formula  space group  case  theory  remark  result
Sc2NiAl4Ge2  I4/mmm  -  WC  doubtful: it includes the strain energy of another functional's geometry  formation enthalpy -0.62 eV/atom
CeNF  R-3m  +3.6% shear strain between [1-100] and [0001]  HSE06  -  average distance from each atom to its closest neighbor 2.311 Å; shortest center-to-vertex distance in the F coordination polyhedron 2.496 Å; longest F–X distance (X = first-shell neighbor) 2.850 Å